Calculated properties

1. magnetite (ferroferric oxide) [#227], under 5 GPa: DFT (PBEsol) (remark: doubtful: the run may have ended in a false, metastable or unconverged electronic or spin state) lowest zone-center optical phonon frequency (negative if imaginary) 172.8 1/cm
2. ordered In0.2Ga0.8As0.4Sb0.6 [#160], uniaxial strain ε = +1.5% along [0001]: DFT (PBEsol) lowest zone-center optical phonon frequency (negative if imaginary) 32.38 1/cm
3. Zn2CdO3 [#36]: r2SCAN meta-GGA lowest zone-center optical phonon frequency (negative if imaginary) 44.06 1/cm, mean phonon thermal conductivity κph at a temperature of 300 K 10.25 W/m-K, average κL at room temperature (isotopically pure) 10.75 W/m-K
4. ordered Mo0.5W0.5Ge2 [#65], under 6 GPa: HSE06 hybrid DFT lowest zone-center optical phonon frequency (negative if imaginary) 139.1 1/cm